Calculated properties

At the optB88-vdW level, tetragonal CdGeS2 in I4/mcm, No. 140 ((001) plane strained biaxially by +3.6%) shows a DOS(E_F) of 0.396 states/eV per atom, a total energy per atom referenced to zero strain of 5.205 meV atom⁻¹ and an avg. in-plane stress (+ = tension) of 0.797 GPa.

At the HSE06@PBE level, rhombohedral ordered Ge0.5Si2.5N4 in R-3m, No. 166 (at p = 3 GPa) shows a calculated minimum direct band gap of 3.761 eV.